Compound, Symmetry, System, Theory, Result
C14H10N4O4, P-1, at 1.5 GPa, OFR2, theoretical smallest direct gap 2.469 eV
Hf4MoCN4, "I4mm, No. 107", -, MACE-MPA-0 (machine-learned potential), shear modulus (Hill average) 140.9 GPa; Young's modulus (Hill average) 364.6 GPa; elastic constant C11 492.6 GPa; elastic constant C12 212.1 GPa; elastic constant C13 175.3 GPa; elastic constant C33 537.3 GPa